Calculated properties

formula, case, functional, remark, result
silicon (100) surface in the 2×1 reconstruction with one hydrogen atom bonded to each dimer atom, "Cl atom (in Cl2HSi; bonded to Si; one of 2 alike) of the adsorbed product of the step Si-H* + SiHCl3 → Si-SiHCl2* + HCl, θ = 0.85 nm⁻²", r2SCAN ΔSCF on r2SCAN+rVV10 geometries, not checked against measurements; the product may have lower forms, core-level Cl 2p3/2 binding-energy shift (relative to Cl bonded to Si in gaseous SiHCl3) -2.15 eV; initial-state part of the Cl 2p3/2 shift (relative to Cl bonded to Si in gaseous SiHCl3) -0.43 eV; final-state (screening) part of the Cl 2p3/2 shift (relative to Cl bonded to Si in gaseous SiHCl3) -1.72 eV
amorphous SiO₂ with a surface OH density of 4.1 nm⁻², "Cl atom (in Cl4HOSi2; bonded to Si; one of 4 alike) of the adsorbed product of the step O-Si(SiCl3)Cl2* + H2O → O-Si(SiCl3)Cl(OH)* + HCl (earlier: Si2Cl6 binds at O-H and loses Cl as HCl; SiCl3 = trichlorosilyl), θ = 0.69 nm⁻²", r2SCAN ΔSCF on r2SCAN+rVV10 geometries, "not checked against measurements; one small patch, and a learned potential made the glass; the surface is metastable, as it has a lower form; the product may have lower forms", core-level Cl 2p3/2 binding-energy shift (relative to Cl bonded to Si in gaseous Si2Cl6) -0.70 eV; initial-state part of the Cl 2p3/2 shift (relative to Cl bonded to Si in gaseous Si2Cl6) -0.16 eV; final-state (screening) part of the Cl 2p3/2 shift (relative to Cl bonded to Si in gaseous Si2Cl6) -0.54 eV